Within HSE, Tl4SnS3 [Cc] is found to have a calculated band gap of 1.42 eV.

Within GGA-PBE, orthorhombic SrHfF6 [Cmme] is found to have a density of 5.56 g/cm³, an energy above competing phases of 19 meV/atom and a cohesive energy of 5.72 eV/atom.

triclinic Mn3Mo2O8 [P1] was studied in r²SCAN, where its density equals 5.49 g/cm³, its energy above competing phases equals 124 meV/atom and its cohesive energy equals 5.35 eV/atom.

cubic Ba2CaI6 [Fm-3m] was studied in r²SCAN+rVV10, where its density equals 4.83 g/cm³, its energy above competing phases equals 218 meV/atom and its cohesive energy equals 3.50 eV/atom.

Within r²SCAN, hexagonal Na3Nb4O8 [P-6m2] is found to have a volume of 11.7 Å³/atom.

orthorhombic Ag2BaGeSe4 [I222] was studied in GGA-PBE, where its density equals 5.51 g/cm³, its energy above competing phases equals -30 meV/atom and its cohesive energy equals 3.37 eV/atom. Experimentally, it has a density of 5.821 g/cm³ (orthorhombic, X-ray density).

orthorhombic BaTe2O6 [Cmcm] was studied in r²SCAN+rVV10, where its calculated least direct gap equals 1.82 eV.

Within r²SCAN, monoclinic LiCaAlN2 [P2_1/c] is found to have a density of 2.98 g/cm³, an energy above competing phases of -24 meV/atom and a cohesive energy of 4.59 eV/atom.

orthorhombic Mg2NbN3 [Cmc2_1] was studied in HSE, where its net magnetic moment equals 0.00 μB/atom.

Within rev-vdW-DF2, trigonal DyI3 [P-31m] is found to have a volume of 41.6 Å³/atom.

orthorhombic Fe5CoSn2 [Amm2] was studied in GGA-PBE, where its largest atomic moment equals 2.43 μB, its magnetisation equals 1.37 T, its size of the spin polarisation at Fermi level equals 31 % and its lead of parallel spins over the best other order equals 156 meV per magnetic atom.

tetragonal Sr2CuNiO4 [P4/mmm] was studied in r²SCAN, where its net magnetic moment equals 0.00 μB/atom.